Compound  Space group  Method  Result
tetragonal AuPd<sub>2</sub>Ba<sub>5</sub>  #140  r2SCAN  average Bader charge of Ba 0.96 e; average Bader charge of Pd -1.48 e; average Bader charge of Au -1.84 e
Fe(SeO4)F  C2/c  r²SCAN+U shifted to the HSE06 gap  zero-frequency electronic refractive index 1.84; electronic part of the relative permittivity (ε<sub>el</sub>) 3.39; refractive index at a wavelength of 589 nm 1.89; zero-frequency electronic birefringence Δn(0) 0.058; birefringence Δn at 589 nm 0.075; Abbe coefficient 22
orthorhombic AlGe  #44  r2SCAN  mean atomic volume 21.6 Å^3/atom
orthorhombic In<sub>6</sub>IrSr  #51  r2SCAN  5d-projected electron count per Ir site in the occupied bands 8.1; occupied Ir 5d band center relative to the Fermi level -3.04 eV; 5s-projected electron count per In site in the occupied bands 1.1; occupied In 5s band center relative to the Fermi level -5.70 eV; 5p-projected electron count per In site in the occupied bands 2.1; occupied In 5p band center relative to the Fermi level -3.37 eV